Computed values

According to LAK on r²SCAN geometries, the 24 In atoms in a-InGaZnO4 (cooling rate 3 K/ps) (defect-free quenched configuration #2) (remark: such values missed their lab check, which had only other elements; a learned potential made the glass) has an avg. ¹¹⁵In QCC magnitude (C_Q, all sites) of 211 MHz, a mean indium-115 quadrupolar coupling magnitude C_Q for the 10 atoms with 5 oxygen nearest neighbours of 206 MHz and a mean indium-115 quadrupolar coupling magnitude C_Q for the 11 atoms with 6 oxygen nearest neighbours of 196 MHz.